compound  space group  case  functional  1D u_rms (Au, 298 K, PBEsol) [angstrom]
Hf2AuBe2  P4/mbm  element: Au  PBEsol, harmonic  0.069
LaAu2Si2  I4/mmm  element: Au  PBEsol, harmonic  0.095
SrAu2Si2  I4/mmm  element: Au  PBEsol, harmonic  0.101